Computed values

r²SCAN predicts that Zn2InGaO5 (Cm) has an electrons per atom (filled shells, Zn 3d) of 9.9, a band centre from the valence band top (filled shells, Zn 3d) of -4.56 eV, an electrons per atom (filled shells, In 5s) of 0.6, a band centre from the valence band top (filled shells, In 5s) of -5.48 eV, an electrons per atom (filled shells, In 5p) of 0.7 and a band centre from the valence band top (filled shells, In 5p) of -3.83 eV.
r²SCAN gives tetragonal LaPt2AlSi (P4/nmm) an electrons per atom (filled shells, La 5d) of 2.2, a band centre from the Fermi level (filled shells, La 5d) of -2.77 eV, an electrons per atom (filled shells, La 4f) of 0.2, a band centre from the Fermi level (filled shells, La 4f) of -2.28 eV, an electrons per atom (filled shells, Pt 5d) of 9.0 and a band centre from the Fermi level (filled shells, Pt 5d) of -3.97 eV.
r²SCAN+U predicts that Cu4MgGa2Al2O4(AsO4)4 (P1) has an electrons per atom (filled shells, Al 3p) of 0.7, a band centre from the Fermi level (filled shells, Al 3p) of -6.02 eV, an electrons per atom (filled shells, As 4s) of 0.5, a band centre from the Fermi level (filled shells, As 4s) of -11.31 eV, an electrons per atom (filled shells, As 4p) of 1.2 and a band centre from the Fermi level (filled shells, As 4p) of -7.47 eV.
r²SCAN+rVV10 predicts that cubic Cs2SrGeCl6 (Fm-3m) has an electrons per atom (filled shells, Cs 5p) of 6.0, a band centre from the valence band top (filled shells, Cs 5p) of -7.34 eV, an electrons per atom (filled shells, Ge 4s) of 2.0, a band centre from the valence band top (filled shells, Ge 4s) of -5.36 eV, an electrons per atom (filled shells, Ge 4p) of 1.5 and an electrons per atom (filled shells, Cl 3p) of 5.7.